First-principles data

- indium monotelluride (InTe), sheet, at the lattice parameters of InSe: optB88-vdW (remark: without LO-TO splitting) highest Γ-point phonon frequency 216 1/cm